1. ordered CdS0.5Se0.5 (P3m1), +0.5% uniaxial strain along [0001]: Stillinger-Weber (force field) total energy per atom referenced to zero strain 0.202 meV/atom, uniaxial tensile stress (negative in compression) 0.493 GPa
2. SrSc2HfO6 (R32): MACE-MPA-0 (machine-learned potential) (remark: without LO-TO splitting) highest Γ-point phonon frequency 711 cm⁻¹
3. ZrTi3Si3Ge (Pm): DFT (PBE) unit-cell parameter a 5.129 Å, b 3.716 Å, cell parameter along the c axis 6.717 Å, density 5.081 g/cc, average nearest-neighbor distance 2.544 Å, β (conventional cell) 90.63 degrees
4. BaMgPCl (P4/nmm): SCAN (remark: doubtful: it includes the strain energy of another functional's geometry) formation energy -1.5 eV atom⁻¹
5. zinc selenide (P4/nmm): r2SCAN+rVV10 density 5.359 g/cc, average nearest-neighbor distance 2.507 Å, unit-cell parameter a 4.075 Å, cell parameter along the c axis 5.388 Å, mean distance between the zinc site and the 8 closest atoms 2.694 Å; vs measured: ZnSe (cubic, F-43m): density = 5.3 g/cm³
6. InB3P4 (P-43m), +0.8% uniaxial strain along [111]: DFT (PBE) calculated Eg 0.0 eV
7. RuNbO4 (Cmmm): PET-OMat-S (machine-learned potential) max. Γ phonon freq. (computed cell) 643.3 cm⁻¹
8. LaYAl2O6 (I-42m): DFT (PBEsol) unit-cell parameter a 5.258 Å, cell parameter along the c axis 7.538 Å, density 6.021 g/cc, average nearest-neighbor distance 1.993 Å, min. O–1NN distance 1.885 Å, d_max from O to its first coordination shell 1.899 Å
9. nickelskutterudite (NiAs3) (Im-3): DFT (PBEsol) (remark: without LO-TO splitting) highest Γ-point phonon frequency 274 cm⁻¹
10. Hf3Ge3Si6N16 (P1): DFT (PBEsol) average electron effective mass 0.48 m_0
11. TiMoCN (R3m): DFT (PBE) near-Fermi-level density of states (DOS, window half-width ≈ 0.2 eV) 0.393 states/eV per atom, mean Fermi velocity ⟨vF⟩ 5.170 10⁵ m/s
12. GeSi3O8 (Cmmm), +1.5% biaxial strain in the (001) plane: rigid-ion Morse (force field) volume 9 Å^3/atom
13. rhombohedral bismuth triiodide: r2SCAN+rVV10 (remark: doubtful: it includes the strain energy of another functional's geometry) formation energy -0.8 eV atom⁻¹; vs measured: formation enthalpy = -151 kJ/mol (298 K)
14. ordered Ge0.125Si0.875C (P3m1), -0.75% uniaxial strain along [0001]: HSE06@PBE calculated Eg 2.8 eV
15. titanium dioxide (P3221): r2SCAN meta-GGA calculated lowest direct band-gap energy E_dir 4.122 eV; vs measured: TiO2 (anatase, I41/amd): smallest direct gap = 3.5 eV
16. beta-tin nitride: DFT (PBE) volume 17 Å^3/atom
17. Ta2S5 (Cmmm): DFT (PBE) density 5.008 g/cc, average nearest-neighbor distance 2.393 Å, unit-cell parameter a 4.908 Å, b 14.81 Å, cell parameter along the c axis 4.763 Å, mean first-shell distance ⟨R⟩ for the S site 2.429 Å
18. inverse spinel magnesium gallate (Imma), -0.8% uniaxial strain along [010]: DFT (PBE) volume 10 Å^3/atom
19. BaSrTi2O6 (Amm2): DFT (PBEsol) calculated Eg 2.1 eV; vs measured: Ba0.5Sr0.5TiO3 (alloy, Pm-3m): optical gap = 3.96 eV (film)
20. tetragonal germanium disulfide (I-42d): DFT-LDA ε(0) 10
21. Sc4Al3N7 (Immm), +2.4% biaxial strain in the (001) plane: DFT (PBEsol) volume 10 Å^3/atom
22. MoCrS4 (P-6m2), +1.2% biaxial strain in the (0001) plane: SevenNet-0+D3(BJ) (machine-learned potential) total energy per atom referenced to zero strain 3.272 meV/atom, avg. in-plane stress (+ = tension) 2.584 GPa
23. ordered Mg0.25Zn0.75O (Cm): PBE+D3(BJ) average electron effective mass 0.22 m_0
24. AgHg (Pm-3m): revPBE volume 21 Å^3/atom